Computed values

Within HSE06, the MnHfO4 (010) surface (space group P2/c) (15.4-Å-thick slab) (remark: not the ground state) is found to have a γ_surf of 1.02 J m⁻².
Within HSE06, the Al2Ga3PAs4 (010) surface (space group Cm) (6.0-Å-thick slab) is found to have a γ_surf of 0.81 J m⁻².
Within SCAN+rVV10, the SnPb2Se3 (010) surface (space group Cmmm) (9.1-Å-thick slab) (remark: doubtful: it includes the strain energy of another functional's geometry) is found to have a γ_surf of 0.37 J m⁻².
the PdBa2O3 (001) surface (space group Immm) (6.6-Å-thick slab) was studied in LDA (remark: doubtful: it includes the strain energy of another functional's geometry), where its γ_surf equals 0.64 J m⁻².
Within PET-OMat-S (machine-learned potential), the CuAgCo2 (11-20) surface (space group R3m) (6.5-Å-thick slab) is found to have a γ_surf of 1.43 J m⁻².
Within HSE06, the NiPtFe2 (100) surface (space group I-4m2) (5.5-Å-thick slab) (remark: doubtful: it includes the strain energy of another functional's geometry) is found to have a γ_surf of 1.90 J m⁻².
Within TM, the (010) surface of Ag2Al (space group P21/m) (6.0 Å film) (remark: doubtful: it includes the strain energy of another functional's geometry) is found to have a γ_surf of 1.36 J m⁻².
The (100) surface of Ti2RhSi2 (space group P4/mbm) (12.2 Å film) was studied in optB86b-vdW (remark: doubtful: it includes the strain energy of another functional's geometry), where its γ_surf equals 2.48 J m⁻².
Within PBEsol, the (110) surface of YTi2Co3 (space group P4/mmm) (10.5 Å film) is found to have a γ_surf of 1.67 J m⁻².
Within HSE06, the (010) surface of Zr2CoSi (space group Pmc21) (15.9 Å film) (remark: doubtful: it includes the strain energy of another functional's geometry) is found to have a γ_surf of 2.11 J m⁻².
Within optB88-vdW, the Ge3SiC (010) surface (space group Cm) (5.5-Å-thick slab) (remark: doubtful: it includes the strain energy of another functional's geometry) is found to have a γ_surf of 0.98 J m⁻².
The (10-10) surface of NiCu (space group P63/mmc) (8.6 Å film) was studied in r2SCAN (remark: doubtful), where its γ_surf equals 1.89 J m⁻².
Within LDA, the CrB-type TiB (100) surface (9.8-Å-thick slab) (remark: doubtful: it includes the strain energy of another functional's geometry) is found to have a γ_surf of 3.53 J m⁻².
Within vdW-DF2, the Al2GaScO6 (10-10) surface (space group P-3m1) (10.9-Å-thick slab) (remark: doubtful: it includes the strain energy of another functional's geometry) is found to have a γ_surf of 1.26 J m⁻².
Within SCAN, the Ga2SbS4 (100) surface (space group I4/m) (14.4-Å-thick slab) (remark: doubtful: it includes the strain energy of another functional's geometry) is found to have a γ_surf of 0.22 J m⁻².
The (100) surface of HfTa6Mo2 (space group C2/m) (9.8 Å film) was studied in r2SCAN, where its γ_surf equals 3.20 J m⁻².
Within HSE06, the (001) surface of W3Mo2Ge2Si8 (space group C2/m) (11.4 Å film) (remark: doubtful: it includes the strain energy of another functional's geometry) is found to have a γ_surf of 2.55 J m⁻².
Within r2SCAN, the VTi (001) surface (space group P4/nmm) (12.9-Å-thick slab) is found to have a γ_surf of 1.53 J m⁻².
The (11-20) surface of AcCuTeO6 (space group P312) (7.8 Å film) was studied in PBEsol (remark: doubtful), where its γ_surf equals 1.03 J m⁻².
the Al4TaTi (010) surface (space group Cmcm) (12.2-Å-thick slab) was studied in r2SCAN, where its γ_surf equals 1.87 J m⁻².
Within rev-vdW-DF2, the trirutile-type Li2GeF6 (101) surface (8.1-Å-thick slab) (remark: doubtful: it includes the strain energy of another functional's geometry) is found to have a γ_surf of 0.43 J m⁻².
Within HSE06, the Ca2CdAsBi (100) surface (space group Cmc2_1) (8.9-Å-thick slab) is found to have a γ_surf of 0.69 J m⁻².
the Ni5Pt (10-10) surface (space group P-3m1) (6.6-Å-thick slab) was studied in PBEsol, where its γ_surf equals 2.35 J m⁻².
Within HSE06, the AlScGe (100) surface (space group C2/m) (4.1-Å-thick slab) (remark: doubtful: it includes the strain energy of another functional's geometry) is found to have a γ_surf of 1.11 J m⁻².